First-principles data

Crystal & Space group & Case & Method & Trap level E$_t$ − E$_v$ (0/1-) [eV] & Trap depth E$_c$ − E$_t$ (0/1-) [eV] \\
\hline
La$_3$GaO$_6$ & Cmc2$_1$ & Mg substitutional on Ga & hybrid DFT (HSE06) & 0.95 & 4.53 \\